Simulation summary

compound & symmetry & functional & E_form [eV atom⁻¹] \\
\hline
HfTiV3Mo2 & C2/m & PET-MAD-S 1.6 (machine-learned potential) & -0.01 \\